We ran LDA (VASP, on a learned potential's structure) on a Σ5(310) grain boundary in Cu with C in hole 1 and C in hole 3 and found that its segregation energy per point defect is -0.538 eV and its grain boundary energy (GBE) is 0.179 J m⁻². We ran r2SCAN (VASP, relaxed) on sample 2 of the contact of amorphous Ti0.62Si0.38 on silicon with Si replaced by Sb at plane 3, site 1 (4 Si neighbours) and found that its ΔE_seg (bulk reference) is -0.443 eV, its electron injection barrier shift is -0.420 eV and its dopant-induced volume change is 6.31 Å3. When the S dopant occupying Si site 3 in plane 1 of an amorphous Ti0.50Si0.50 contact to Si (6 Ti and 2 Si nearest neighbors, sample 11) is calculated with r2SCAN, the dopant-induced volume change is 4.49 Å3, the residual energy E_res after removing the dopant is 1.20 eV and the magnitude of the residual volume change after removing the dopant is 0.14 Å3. We ran r2SCAN (our DFT code, on a learned potential's structure, mesh ang: 32) on a (10-15) grain boundary in Ru with C in hole 1 and O in hole 2 and C for its tight atom and found that its segregation energy per point defect is -1.41 eV and its grain boundary energy (GBE) is -0.0935 J m⁻². When Si hopping along Si⁰-Sn(for Si³⁺)-O at a Si(110)/SiO2 interface, model D (entry 7: Si-Si 2.23 Å, Si-O-Si 127°) is calculated with r2SCAN (CP2K, relaxed), the reaction energy of the hop is 1.72 eV and the diffusion barrier is 2.51 eV. When Se for Si in plane 2 (site 2, with 2 Ge and 2 Si as neighbours) at a contact of amorphous Ti0.50(Si,Ge)0.50 on Si0.5Ge0.5, wide sample 7 is calculated with r2SCAN (VASP, relaxed), the ΔE_seg (bulk reference) is -1.65 eV, the electron injection barrier shift is -0.196 eV and the dopant-induced volume change is 7.86 Å3. When the S-doped Mo Σ3(111) GB (substitution at the compact site) is calculated with LDA (SIESTA, on a learned potential's structure, single-ζ), the grain boundary specific resistivity is 1.166 fΩ m². When O hopping along Pb(for Si⁰)-Si²⁺-CH2(for O) at a Si(111)/SiO2 interface, model C (entry 44: Si-Si 2.29 Å, Si-O-Si 139°) is calculated with PET-MAD (a learned potential), the reaction energy of the hop is -0.216 eV and the diffusion barrier is 1.99 eV. When a Σ3(112) grain boundary in W with H at interstitial site 3 is calculated with PET-MAD (a learned potential), the segregation energy per point defect is -0.594 eV, the grain boundary energy (GBE) is -0.0428 J m⁻² and the excess volume ΔV/A is 0.179 Å. When the insertion of GeH2 into H3C-SiH3 is calculated with CCSD(T) at the basis limit, the insertion barrier height is 73.87 kJ mol⁻¹, the reaction energy ΔE is -148.74 kJ mol⁻¹ and the singlet-triplet energy difference of the attacking reactant is 112.28 kJ mol⁻¹. We ran BEEF-vdW (VASP) on chemisorbed oxygen on Ti(0001) and found that its energy of adsorption of oxygen at 1/4 ML surface coverage is -5.74 eV, its differential adsorption energy of oxygen on going from 1/4 to 1/2 monolayer is -5.46 eV, its ΔΦ at 1/4 ML is -0.04 eV and its vertical vibrational frequency of oxygen at a coverage of 1/4 monolayer is 452 cm^-1. When the Sn_Si defect with 3 Ge and 1 Si in its coordination shell at site 1 in plane 2 of the Si0.5Ge0.5/a-Ti0.50(Si,Ge)0.50 junction (wide sample 1) is calculated with r2SCAN (VASP, relaxed), the ΔE_seg (bulk reference) is -0.0915 eV, the electron injection barrier shift is -0.0209 eV and the dopant-induced volume change is 6.61 Å3. When chemisorbed oxygen on Pt(111) is calculated with BEEF-vdW (VASP), the energy of adsorption of oxygen at 1/4 ML surface coverage is -1.00 eV and the ΔΦ at 1/4 ML is 0.22 eV. We ran PET-MAD (a learned potential) on oxygen adsorbed on a single atomic layer of calcium on lead (111) subjected to +6% strain and found that its energy of adsorption of oxygen at 1/4 ML surface coverage is -6.57 eV, its differential adsorption energy of oxygen on going from 1/4 to 1/2 monolayer is -6.12 eV, its incremental adsorption energy of O from 1/2 to 1 ML coverage is -5.36 eV and its vertical vibrational frequency of oxygen at a coverage of 1/4 monolayer is 267 cm^-1. When B migration along the Si⁰-Si¹⁺-O path at the Si(001)/SiO2 interface (model A, entry 29: Si-Si bond length 2.37 Å, Si-O-Si bond angle 141°) under -1.2% strain is calculated with HSE06, the formation energy with the atom's chemical potential taken in crystalline Si is 2.69 eV, the reaction energy of the hop is -0.839 eV and the diffusion barrier is 0.253 eV. When Ge migration along O-Si⁴⁺-O at the Si(110)/SiO2 interface under -0.1% strain (model A, around site 36, Si-O-Si angles 150° and 139°) is calculated with PET-MAD (a learned potential), the formation energy with the atom's chemical potential taken in crystalline Si is 3.33 eV and the diffusion barrier is 1.00 eV. We ran HSE06+SOC on Al for Si in plane 2 (site 1, with 4 Si as neighbours) at a contact of amorphous Ti0.50Si0.50 on Si, sample 14 and found that its ΔE_seg (bulk reference) is -1.18 eV and its electron injection barrier shift is 0.202 eV. We ran LDA (SIESTA, unrelaxed, minimal basis) on a Σ7(123) grain boundary in Mo with vacancies at both the loose and tight sites and found that its grain boundary specific resistivity is 0.816 fΩ m². When a Σ5(310) tungsten grain boundary with boron occupying interstitial position 1 is calculated with r2SCAN (our DFT code, on a learned potential's structure, coarse mesh), the segregation energy per point defect is -4.54 eV and the grain boundary energy (GBE) is -2.15 J m⁻². We ran r2SCAN on the Cu Σ3(110) twist GB with substitutional S at the open site and found that its segregation energy per point defect is -0.614 eV, its grain boundary energy (GBE) is 0.459 J m⁻², its excess volume ΔV/A is 0.896 Å and its grain boundary specific resistivity is 0.6628 fΩ m². We ran PET-MAD (a learned potential) on a Σ27(115) CSL boundary in iridium with S substituted for the loosely packed Ir atom and found that its segregation energy per point defect is -1.93 eV and its excess volume ΔV/A is 0.817 Å. We ran a tunnelling model on r2SCAN (VASP, relaxed) on Se for Si in plane 2 (site 1, with 4 Si as neighbours) at a contact of amorphous Ti0.50Si0.50 on Si, sample 23 and found that its log₁₀ of the contact resistance-area product in Ω·cm² is -9.41. When substitutional Sb on Si site 1 (3 Ge and 1 Si neighbors) in layer 4 of the a-Ti0.50(Si,Ge)0.50/Si0.5Ge0.5 interface (sample 9) is calculated with a tunnelling model on r2SCAN (VASP, relaxed, spin orbit: False), the log₁₀ of the contact resistance-area product in Ω·cm² is -9.52. We ran r2SCAN (VASP, relaxed, force limit: 0.01) on B for Ge in plane 2 (site 2, with 4 Ge as neighbours) at a contact of amorphous Ti0.50Ge0.50 on Ge, sample 1 and found that its ΔE_seg (bulk reference) is 0.213 eV, its electron injection barrier shift is 0.214 eV and its dopant-induced volume change is -17.3 Å3. When O on Nb(110) under +0.8% strain is calculated with the mean of r2SCAN and BEEF-vdW, the energy of adsorption of oxygen at 1/4 ML surface coverage is -4.84 eV, the differential adsorption energy of oxygen on going from 1/4 to 1/2 monolayer is -4.61 eV, the incremental adsorption energy of O from 1/2 to 1 ML coverage is -3.92 eV, the ΔΦ at 1/4 ML is -0.10 eV, the vertical vibrational frequency of oxygen at a coverage of 1/4 monolayer is 468 cm^-1 and the energy cost of switching the first and second atomic layers with O on the surface is 0.00 eV/atom. We ran PET-MAD (a learned potential) on a Σ13(510) grain boundary in Mo with C in hole 2 and C in hole 3 and C for its tight atom and found that its segregation energy per point defect is -1.55 eV, its grain boundary energy (GBE) is -1.25 J m⁻² and its excess volume ΔV/A is 0.699 Å. We ran PET-MAD (a learned potential) on a Σ5(210) grain boundary in Ir with H in hole 2 and found that its segregation energy per point defect is -0.773 eV and its excess volume ΔV/A is 0.462 Å. When the CCl(SH) insertion step at the H3C–GeH3 bond is calculated with r2SCAN (PySCF, basis: jun-cc-pV(Q+d)Z), the insertion barrier height is 81.82 kJ mol⁻¹, the reaction energy ΔE is -236.01 kJ mol⁻¹ and the singlet-triplet energy difference of the attacking reactant is 62.14 kJ mol⁻¹. When a Σ11(113) grain boundary in Cu with C in hole 1 and C for its roomy atom and S for its tight atom, in a 3-fold cell is calculated with r2SCAN, the segregation energy per point defect is -0.748 eV, the grain boundary energy (GBE) is -0.775 J m⁻², the excess volume ΔV/A is 1.09 Å and the grain boundary specific resistivity is 1.048 fΩ m². We ran PET-MAD (a learned potential) on the interfacial Si hop via Si⁰-Si³⁺-O in +3.7%-strained Si(001)/SiO2 (model A, entry #1, 2.39 Å Si-Si bond, 118° Si-O-Si angle) and found that its reaction energy of the hop is 1.63 eV and its diffusion barrier is 1.73 eV. We ran PET-MAD (a learned potential) on oxygen on a monolayer of Ag on Rh(111) at +0.7% strain and found that its energy of adsorption of oxygen at 1/4 ML surface coverage is -1.05 eV, its differential adsorption energy of oxygen on going from 1/4 to 1/2 monolayer is 0.328 eV, its incremental adsorption energy of O from 1/2 to 1 ML coverage is 1.49 eV and its vertical vibrational frequency of oxygen at a coverage of 1/4 monolayer is 435 cm^-1. When H hop via O–Si⁴⁺–O in a-SiO2 (model A, site 40, θ(Si–O–Si) = 128°, 128°, q = +1) is calculated with HSE06, the defect formation energy E_form (atom referenced to its energy in c-Si, reference host in the same charge state) is -5.29 eV, the reaction energy of the hop is 0.566 eV and the diffusion barrier is 1.91 eV.